Calculated properties

When RhPt6In (C2/m) is calculated with DFT-r2SCAN, the N(EF) with SOC is 1.04 per eV per atom. When tetragonal PdAuAl2 (P4/mmm) is calculated with DFT-r2SCAN, the Im ε_inter at ħω = 0.5 eV is 24, the Im ε_inter at ħω = 0.75 eV is 18, the Im ε_inter at ħω = 1 eV is 9.5, the Im ε_inter at ħω = 1.25 eV is 8.7, the Im ε_inter at ħω = 1.5 eV is 15 and the Im ε_inter at ħω = 2 eV is 21. When monoclinic Rb3Sc2UTe6 (C2/m) is calculated with r2SCAN+rVV10, the electric field gradient Vzz at Sc is -0.16 ×10²¹ V/m², the η of the EFG at Sc is 0.69, the magnitude of CQ(Sc) is 0.852 MHz and the highest zero-field quadrupole resonance frequency of the Sc nuclei is 0.173 MHz. When Sr3In2P4 (Pnnm) is calculated with r2SCAN+rVV10, the C44 is 49.2 GPa, the C55 is 38.4 GPa and the C66 is 27.0 GPa.